DFT results

single adsorbed manganese atom on (111)-oriented rhodium strained 1.5% in biaxial tension by PBEsol -> distance to the nearest Rh atom (at the easiest hop's saddle) 2.37 Å, height above the clean surface's outermost atom (at the easiest hop's saddle) 1.88 Å, Bader charge (at the easiest hop's saddle) 0.62 e, magnitude of its Hirshfeld spin moment (at the easiest hop's saddle) 4.22 μB
gaseous ZrCl3(NiPr2), name: trichloro(diisopropylamido)zirconium by r2SCAN-D4//ωB97X-D3(BJ) (remark: not checked against measurements) -> vertical ionization energy 8.49 eV, adiabatic ionization energy 8.01 eV, vertical electron affinity 0.42 eV, adiabatic electron affinity 0.99 eV, anion vertical detachment energy 1.49 eV
MgSiO3 (amorphous), one Ne atom, at one cell's bottleneck, in a ring of 4 Mg, 1 Si and 5 O atoms, centred 2.02 Å from the nearest atom of the undisturbed glass, closest contact Ne to Mg 2.27 Å by PBE0-D3(BJ) on r2SCAN+rVV10 geometries (remark: not checked against measurements; a learned potential made the glass; bonds of the glass change; counted from a lower form of the glass) -> barrier to permeation (highest point of the easiest path through the glass, relative to the free gas) 1.45 eV, barrier to diffusion (highest point of the easiest path through the glass, relative to the lowest site) 1.50 eV
interstitial carbon near the 4H-SiC(1-100)/SiO2 interface, 1.0 Å into the amorphous SiO2 from interface 2, bonded to 1 C + 1 O at charge +2, bonded to 1 C + 1 O + 1 Si at charge -2 by HISS (remark: one site in one model; a metastable level in HSE06; includes a wider rearrangement of the stack; the defect moves or rebonds away from this site; not converged with the cell's size; the same calculation in HSE06 missed its lab check) -> transition level above valence band of 4H-SiC (+1/0) 0.42 eV